{"compound": "Rb₂CaHgF₆ (rubidium calcium mercury fluoride)", "space_group": "R3", "method": "r²SCAN", "modulus of elasticity in shear [GPa]": 10, "Young's modulus [GPa]": 28}
{"compound": "Pt-Sn-Bi compound Pt₆SnBi", "space_group": "P4mm", "method": "r²SCAN", "modulus of elasticity in shear [GPa]": 40, "Young's modulus [GPa]": 111}
{"compound": "Na4CaMgPd4", "space_group": "Cmmm", "method": "r²SCAN", "modulus of elasticity in shear [GPa]": 11, "Young's modulus [GPa]": 29}
{"compound": "Fe-Co-Ga compound Fe₂CoGa", "space_group": "F-43m", "method": "r²SCAN", "modulus of elasticity in shear [GPa]": 58, "Young's modulus [GPa]": 156}
{"compound": "LiIn5Se4S4", "space_group": "F-43m", "method": "r²SCAN+rVV10", "modulus of elasticity in shear [GPa]": 19, "Young's modulus [GPa]": 51}
{"compound": "Ti9Zn6Sn2N6", "space_group": "P-1", "method": "r²SCAN", "modulus of elasticity in shear [GPa]": 46, "Young's modulus [GPa]": 117}
{"compound": "VTe (vanadium monotelluride)", "space_group": "P4/nmm", "method": "r²SCAN+rVV10", "modulus of elasticity in shear [GPa]": 18, "Young's modulus [GPa]": 43}
{"compound": "AsO2", "space_group": "Pna21", "method": "r²SCAN+rVV10", "modulus of elasticity in shear [GPa]": 102, "Young's modulus [GPa]": 248}
{"compound": "Ba₅Bi₂Cl₂O₉", "space_group": "P6₃/mmc", "method": "r²SCAN", "modulus of elasticity in shear [GPa]": 17, "Young's modulus [GPa]": 45}
{"compound": "Ca-Zn-Sn compound Ca₂ZnSn", "space_group": "Fm-3m", "method": "r²SCAN", "modulus of elasticity in shear [GPa]": 31, "Young's modulus [GPa]": 73}
{"compound": "Bi₂Se (bismuth selenide)", "space_group": "P-3m1", "method": "r²SCAN+rVV10", "modulus of elasticity in shear [GPa]": 19, "Young's modulus [GPa]": 48}
{"compound": "GeSi₇Th₈", "space_group": "Cm", "method": "r²SCAN", "modulus of elasticity in shear [GPa]": 34, "Young's modulus [GPa]": 91}
{"compound": "SrNb₂O₆ (strontium metaniobate)", "space_group": "P-31m", "method": "r²SCAN", "modulus of elasticity in shear [GPa]": 43, "Young's modulus [GPa]": 114}
{"compound": "LuOI (lutetium oxyiodide)", "space_group": "P4/nmm", "method": "r²SCAN", "modulus of elasticity in shear [GPa]": 20, "Young's modulus [GPa]": 48}
{"compound": "LiAsTeO6", "space_group": "P-31c", "method": "r²SCAN", "modulus of elasticity in shear [GPa]": 42, "Young's modulus [GPa]": 108}
{"compound": "Li₃FeN₂ (lithium iron nitride)", "space_group": "Ibam", "method": "r²SCAN", "modulus of elasticity in shear [GPa]": 75, "Young's modulus [GPa]": 178}